| Crystal | System | Theory | Result |
|---|---|---|---|
| 4H-SiC | Si_C–Mg_Si, 4H polytype, charge -1, spin 1/2, on the quasi-cubic site of C and the quasi-cubic site of Si, about C3v symmetry, nucleus: C with 3 Si at 1.81 to 1.84 Å and 1 Mg at 2.03 Å, 3.17 Å from the atom with the most spin, mean of 3 alike | HSE06 | A_iso(¹³C) 24.7 MHz; ¹³C anisotropic hyperfine parameter b (A∥ = a + 2b) 6.16 MHz; net unpaired spin inside the atomic Voronoi polyhedron 0.063 electrons; s-orbital spin population in the atom's PAW sphere 0.004 electrons; p contribution to the site's PAW-sphere spin magnetisation 0.033 electrons |
| diamond (C) | Se_C center, charge +1, spin 1/2, about Cs symmetry, nucleus: C with 3 C at 1.49 to 1.54 Å and 1 Se at 1.80 Å, 1.8 Å from the atom with the most spin, mean of 2 alike | PBEsol on HSE06 geometries | A_iso(¹³C) 73.1 MHz; ¹³C anisotropic hyperfine parameter b (A∥ = a + 2b) 14.5 MHz; net unpaired spin inside the atomic Voronoi polyhedron 0.124 electrons |